Calculated properties

According to r²SCAN, SrScNi10 [Pmmm] has an elastic constant (C11) of 293 GPa, an elastic constant (C12) of 99.8 GPa, an elastic constant (C13) of 85.6 GPa, an elastic constant (C22) of 225 GPa, an elastic constant (C23) of 102 GPa and an elastic constant (C33) of 221 GPa. At the r2SCAN+rVV10 level, C8H9BrF3NO [P1] shows an elastic constant (C45) of 1.1 GPa, an elastic constant (C46) of 0.0 GPa and an elastic constant (C56) of -1.0 GPa. At the r²SCAN level, Ti3Fe2Cu intermetallic [P4/mmm] shows an elastic constant (C11) of 206 GPa, an elastic constant (C12) of 71.9 GPa, an elastic constant (C13) of 93.3 GPa, an elastic constant (C33) of 212 GPa, an elastic constant (C44) of 59.9 GPa and an elastic constant (C66) of 61.5 GPa. At the r²SCAN level, Ba3Ho2Cu2PtO10 [C2/m] shows an elastic constant (C44) of 54.2 GPa, an elastic constant (C55) of 64.1 GPa, an elastic constant (C66) of 43.1 GPa, an elastic constant (C15) of -24.0 GPa, an elastic constant (C25) of 2.8 GPa and an elastic constant (C35) of -3.5 GPa. According to r²SCAN, ScTi2Pd2In3 intermetallic [Amm2] has an elastic constant (C11) of 144 GPa, an elastic constant (C12) of 74.7 GPa, an elastic constant (C13) of 79.4 GPa, an elastic constant (C22) of 181 GPa, an elastic constant (C23) of 85.9 GPa and an elastic constant (C33) of 172 GPa. At the r²SCAN level, V2Rh9Al intermetallic [P4/mmm] shows an elastic constant (C11) of 400 GPa, an elastic constant (C12) of 193 GPa, an elastic constant (C13) of 196 GPa, an elastic constant (C33) of 384 GPa, an elastic constant (C44) of 175 GPa and an elastic constant (C66) of 192 GPa. At the r²SCAN level, BaRh4S8 (barium rhodium sulfide) [C2/m] shows an elastic constant (C44) of 50.3 GPa, an elastic constant (C55) of 68.5 GPa, an elastic constant (C66) of 58.3 GPa, an elastic constant (C15) of 6.0 GPa, an elastic constant (C25) of 8.8 GPa and an elastic constant (C35) of -4.3 GPa. At the r²SCAN level, Ni3Al4 [Ia-3d] shows an elastic constant (C11) of 279 GPa, an elastic constant (C12) of 92.2 GPa and an elastic constant (C44) of 106 GPa.